When a Zn atom (bonded to 4 O; 3.91 Å from the defect) at interstitial H (charge -1; as H on metal; nearest metals Ga at 1.6 Å, Ga at 2.4 Å, Zn at 3.0 Å, Zn at 3.2 Å and Zn at 3.3 Å) in amorphous Ga-Zn mixed oxide with a molar Ga-to-Zn ratio of 1:2 is calculated with HSE06 on r²SCAN geometries (remark: such values missed their lab check; a learned potential made the glass; usually not the lowest form at this charge; includes a lasting rearrangement of the glass), the C_Q (e²qQ/h) of ⁶⁷Zn is 19.9 MHz. We ran harmonic transition-state theory on r²SCAN+rVV10//rev-vdW-DF2 on *MoBr₄ → *MoBr₃ + *Br on Mo(110) predosed with oxygen to 10.7 atoms nm⁻² (1.12 nm² cell) (remark: the same calculation in rev-vdW-DF2 missed its lab check on clean surfaces' barriers; the layer has a lower arrangement that the search missed; the layer rearranges into a higher form than its reference, and a lower one may exist; may be too fast, as any rise to the separated fragments isn't counted) and found that its common logarithm of the reaction probability per surface collision from the gas phase at 300 °C, layer blocking not included is 0.0. When H interstitial in 1:2:4 (Ga:Sn:Zn) amorphous Ga-Sn-Zn oxide (12 sampled sites that can trap electrons, Fermi level at the conduction band minimum) is calculated with r2SCAN (remark: a learned potential made the glass; not checked against measurements), the percentage of sites with q = +1 as the lowest-energy charge state is 100 %. We ran r²SCAN with HSE06 band edges + a polaron self-interaction correction on a Sr_{Al} center in Al₃InAs₄ (No. 215) (an ordered alloy, in the growth that favours it most, with chemical potentials relative to the elements of -2.57 eV for Sr and -1.15 eV for Al) (remark: not converged with the cell's size; not checked against measurements) and found that its defect formation energy ΔHD,q (q = 0, EF = EV) is 2.61 eV. We ran PBEsol on a random distribution of interstitial carbon in titanium aluminide (No. 123) (5.9 per 100 lattice sites) and found that its density is 3.93 g/cc and its volumetric strain with respect to the ideal crystal with an equal number of sites (error bar of at least 0.5 percentage points) is 2.2 %. We ran PBEsol on polar orthorhombic (Pca21) Hf₀.₅Zr₀.₅O₂ with La on 12.5% of the cation sites and Mo on 6.25% of the cation sites (stress-free, one quasi-random Hf13Zr13La4Mo2O64 cell, single domain, axis 1 the long one and 3 along the polarization as counted from fluorite) (remark: not checked against measurements) and found that its elastic modulus C11 is 262 GPa, its elastic modulus C22 is 323 GPa, its elastic modulus C33 is 325 GPa, its elastic modulus C23 is 124 GPa, its elastic modulus C13 is 93 GPa and its elastic modulus C12 is 114 GPa. When a 4-atom Sb cluster on H-terminated Ru(0001), H in fcc sites at full monolayer coverage (unreacted with the surface) is calculated with RPBE (remark: the same calculation in r2SCAN+rVV10 missed its lab check), the energy of the heaped or upright form relative to the flat-lying form is 1.44 eV. We ran HSE06 ΔSCF on r²SCAN+rVV10 geometries on an N atom (in C4H12NSi; bonded to 2 C and Si; accepting an H bond from O) of the adsorbed product of the step O-H* + SiH2(NEt2)2 → O-SiH2(NEt2)* + HNEt2 on Si(100)-(2×1) with one OH and one H coadsorbed on each dimer in a non-alternating arrangement along the row (coverage 0.85 per nm²) (remark: not checked against measurements; the surface is metastable, as it has a lower form; the product may have lower forms) and found that its core-level N 1s binding-energy shift relative to N bonded to 2 C and Si in gaseous SiH2(NEt2)2 is -0.08 eV. We ran DD-r²SCAN on the v_{Al}–Cl_{O} pair in corundum (alumina) (in its lowest form at each charge) (remark: the spin is unsure; not checked against measurements) and found that its V_rel (q = 0) is 8.5 Å³, its slope of the defect formation energy versus biaxial strain in the (001) plane (tensile positive) for charge state 0 is -256 meV/%, its strain sensitivity of the defect formation energy under [100] uniaxial tensile stress, signed minimum over orientations (q = 0) is -181 meV/% and its strain derivative of the defect formation energy for uniaxial stress along [100] (tensile strain positive), charge state 0, maximum over defect orientations is 22 meV/%. When AlI₃* on Al-terminated θ-CuAl₂(001) with 2.2 acac/nm² (1.83 nm² cell, acac: acetylacetonate) is calculated with r²SCAN+rVV10//rev-vdW-DF2 (remark: the same calculation in rev-vdW-DF2 missed its lab check on clean surfaces; the layer rearranges into a higher form than its reference, and a lower one may exist; the layer has a lower arrangement that the search missed), the ΔE_ads (negative for stable adsorption) is -1.38 eV. When the Li_{Al}–Ga_{Al} pair in 2H-aluminum nitride (charge +1, spin 3/2, about Cs symmetry, nucleus: Li with 4 N at 2.01 to 2.10 Å, part of the defect, 2.09 Å from the atom with the most spin) is calculated with DD-PBE0 on HSE06 geometries, the isotropic hyperfine constant a(⁷Li) is -3.44 MHz, the lithium-7 axial hyperfine parameter (A∥ − a_iso)/2 is -1.06 MHz, the nuclear quadrupole coupling constant of lithium-7 is 0.13 MHz and the local spin population from Voronoi analysis is 0.125 electrons. We ran one-shot HSE06 on r²SCAN+rVV10 orbitals and geometries on a free-standing (100) film of 6 cation layers cut from polar orthorhombic (Pca21) ZrO2 (polar axis c, with 2 H2O taken up on each face per 26 Å² cell) (remark: the same calculation in r2SCAN+rVV10 missed its lab check; the bare film is only metastable) and found that its adsorption energy per H₂O relative to the bare film (negative if favorable) is -1.109 eV. When the Σ3 [1-10] symmetric tilt boundary on (111) planes in RuAl with the CsCl structure (pulled along its normal at 0 K with the lateral lattice held, 28-site bicrystal 4.2 Å across at its narrowest with boundaries 12 Å apart, 450 eV cutoff, strain counted from the clean bicrystal's length, tension positive) is calculated with r2SCAN (remark: not fully relaxed), the normal stress σ at a strain of 17.25% is 19.1 GPa and the normal stress σ at a strain of 18% is 18.3 GPa. When the reaction Si-N + HBr → Si-Br + H-N of one molecule with one Si-N bond in amorphous-phase Hf₂Si₂O₅N₂ (at one 1.78 Å bond picked for a low product and as typical, with the attacked Si bonded to 3 O and 1 N, and the leaving N to 3 Si at angles of 116° and 120° to the bond, in the product) is calculated with r²SCAN+rVV10 (remark: a learned potential made the glass; the molecule falls apart with next to no barrier), the internuclear distance r between the attacked silicon and the leaving nitrogen is 3.58 Å, the distance of the molecule's bromine atom from the attacked silicon atom is 2.15 Å, the Br–H distance (Br from the molecule, H the transferred atom) is 2.51 Å and the separation between the departing nitrogen and the hydrogen being transferred is 1.02 Å. When a Rh_{Al} center in cubic aluminum antimonide (with the pure elements as reservoirs) is calculated with HSE06 (remark: a hybrid suits this metal reservoir poorly; not checked against measurements), the E_form (EF at midgap) is 1.61 eV, the preferred defect charge q with the electron chemical potential at mid-gap is -1 e, the defect formation energy ΔHD,q (q = +1, EF = EV) is 1.33 eV, the defect formation energy ΔHD,q (q = 0, EF = EV) is 1.70 eV, the defect formation energy ΔHD,q (q = -1, EF = EV) is 2.49 eV and the defect formation energy ΔHD,q (q = -2, EF = EV) is 3.73 eV. We ran RPBE//rev-vdW-DF2 on H₂ adsorbed on silicon-terminated PtSi(011) (lattice axes b < a < c) with a precoverage of 11.4 F per nm² (1.58 nm² cell) (remark: the same calculation in rev-vdW-DF2 missed its lab check on clean surfaces; the surface itself rearranges; the layer rearranges into a lower form than its reference; an adsorbed state may be short-lived; the search may have missed a lower arrangement of the layer; may include a further rebuilding of the surface; the layer is metastable) and found that its ΔE_ads (negative for stable adsorption) is 0.01 eV and its adsorption energy penalty vs. the clean surface (positive = weaker binding) is 0.00 eV. When V_C near the polar-face nitrided SiO₂–4H-SiC interface (5.8 Å into the 4H-SiC from interface 2, the C face, (000-1), of 4H-SiC against nitrided SiO2, at a site bonded to 4 Si, Fermi level at the VBM of 4H-SiC, against graphite) is calculated with HISS (remark: one site in one model; not checked against measurements), the E^f (q = +2) is 1.45 eV, the E^f (q = +1) is 3.32 eV, the E^f (q = 0) is 5.32 eV, the E^f (q = -1) is 8.60 eV and the E^f (q = -2) is 11.74 eV. When the removal of one surface atom as H2O(g) on α-quartz SiO2(10-10) with 7.6 vicinal silanols per nm², after adsorbing 0.8 HCl per nm² (1.31 nm² cell) is calculated with RPBE//r²SCAN+rVV10 (remark: not checked against measurements; an upper bound), the E_removal (easiest site found, any ligands from the surface) is 0.62 eV. When the Mg_{B}–Be_{B} pair in c-boron nitride (charge -1, spin 1/2, about Cs symmetry, nucleus: N with 3 B at 1.50 to 1.52 Å and 1 Mg at 1.85 Å, 2.96 Å from the atom with the most spin) is calculated with HSE06, the spin-up minus spin-down p occupation in the atom's PAW sphere is 0.025 electrons. When a Sn_{Hf} center in zircon-type hafnium silicate (charge +1, spin 1/2, about C1 symmetry, nucleus: Si with 4 O at 1.61 to 1.66 Å, 2.94 Å from the atom with the most spin) is calculated with DD-PBE0 on HSE06 geometries (remark: the isotropic part lacks core polarization), the ²⁹Si a_iso is 12.4 MHz and the silicon-29 dipolar hyperfine coupling constant (A∥ − A_iso)/2 is -0.54 MHz. When an O atom (neighbours Ga at 1.85 Å (which has 4 O), Ga at 1.88 Å (4 O), Ga at 1.93 Å (4 O); 2.43 Å from the defect) at an O vacancy (charge +2; the missing O was bonded to 3 Ga; nearest metals Ga at 2.0 Å, Ga at 2.1 Å, Ga at 2.7 Å, Ga at 2.7 Å and Zn at 3.2 Å) in amorphous Ga-Zn mixed oxide with a molar Ga-to-Zn ratio of 5:1 is calculated with r2SCAN (remark: not checked against measurements; a learned potential made the glass; without the cell's charged background, about 0.2 eV higher per unit of positive charge; with the core hole its sign may differ), the O 1s binding energy shift in the initial-state approximation, relative to the O mean in the pristine film is 0.85 eV and the ΔEB(O 1s, initial state) with respect to the same site in the defect-free cell is 0.94 eV. When a single Mn atom adsorbed at the B step edge (triangular microfacet) of Hf(0001) is calculated with r²SCAN+rVV10 (remark: this method missed its lab check on metal adatoms; functionals disagree on its spin; the slab's magnetism may be an artefact), the adsorption energy at the step foot, relative to the free atom (negative = bound) is -3.629 eV. When the aqueous cleavage of the Sn-O bond of Sn(OH)3-OSn(OH)3 (a cluster model of SnO2) by HO2⁻ (keeping its O-O bond) (3 further explicit waters, etchant at 1 mol/L, a path on which the metal first binds the new group) is calculated with ωB97M-V/SMD//B3LYP-D4 (remark: this method missed its lab check; rough, as its top isn't a saddle; the metal has fewer neighbors than in many solids, so may react far more easily than its film; the metal may hold too few waters; ωB97M-V's barriers on metals are below measured ones; forms with a further bridge, which can be much lower, were left out), the gas-phase electronic contribution to ΔG‡ at 25 °C is 53.1 kJ/mol, the solvation part of ΔG_act (continuum model, T = 25 °C) is -6.8 kJ/mol, the zero-point component ΔE_ZPE of the Gibbs activation energy at 25 °C is -1.8 kJ/mol, the thermal correction to ΔH‡ at 25 °C (ZPE not included) is -0.5 kJ/mol and the entropy term (-TΔS) of the free energy barrier at 25 °C is 0.8 kJ/mol. We ran ωB97M-V/C-PCM//B3LYP-D4 on the aqueous reaction in which a water molecule, assisted by H₃PO₄, cleaves the Si-H bond of SiH₃-H (3 further explicit waters, etchant at 1 mol/L, direct path with no adduct) (remark: this method missed its lab check) and found that its ΔGRC relative to isolated reactants (T = 25 °C) is 31.4 kJ/mol, its ΔG‡ vs. separated reactants (Si–O formation, Si–H cleavage, 4 H transfers, 25 °C) is 136.0 kJ/mol and its G(product complex) − G(separated reactants) at 25 °C is -34.3 kJ/mol.